| formula | theory | result |
|---|---|---|
| cubic Rh (111) on top of orthorhombic Cu3Sn (100) | r²SCAN+rVV10 | interfacial work of separation 4.09 J/m^2; minimum interfacial distance 2.64 Å; work function of Rh minus that of Cu3Sn 0.409 eV |
| cubic ZnTe (110) on top of cubic InP (110) | r²SCAN+rVV10 | interfacial work of separation 1.29 J/m^2; minimum interfacial distance 2.32 Å; interface dipole Δ 0.0196 eV |